crystal	case	theory	result
antipolar orthorhombic (Pbca) Hf0.5Zr0.5O2 co-doped with 6.25 cat.% Al and 3.12 cat.% W	σ = 0, single SQS configuration, Zr15Hf14Al2WO64	r²SCAN+rVV10	effective coordination number of Al 5.5; mean bond length of Al 1.968 Å; effective coordination number of Hf 6.8; mean bond length of Hf 2.132 Å; effective coordination number of Zr 6.8; mean bond length of Zr 2.144 Å
layered hexagonal (held flat) AlN with Ca on 16.7% of the cation sites and Si on 16.7% of the cation sites	clamped to the wurtzite phase's (0001) plane at -1% biaxial strain, one quasi-random Al32Ca8Si8N48 cell	r²SCAN+rVV10	effective coordination number of Al 3.5; mean bond length of Al 1.835 Å; effective coordination number of Ca 4.3; mean bond length of Ca 2.223 Å; effective coordination number of Si 3.7; mean bond length of Si 1.728 Å
rock salt Al0.75Sc0.25N with Ca on 8.33% of the cation sites and Zr on 8.33% of the cation sites	stress-free, one quasi-random Al28Sc12Zr4Ca4N48 cell	r²SCAN+rVV10	effective coordination number of Al 5.5; mean bond length of Al 2.070 Å; effective coordination number of Sc 5.8; mean bond length of Sc 2.192 Å; effective coordination number of Ca 5.8; mean bond length of Ca 2.302 Å